First-principles data

compound, symmetry, method, remark, formation energy [eV per atom]
HfTiMoAg, "P4mm, tetragonal", HSE, -, -0.06
La2CoSn, "R3m, rhombohedral", GGA-PBEsol, -, -0.33
PtCuS2, "Pmna, orthorhombic", HSE, doubtful: it includes the strain energy of another functional's geometry, -0.39
Pb7SnS8, "Fm-3m, cubic", GGA-PBEsol, -, -0.55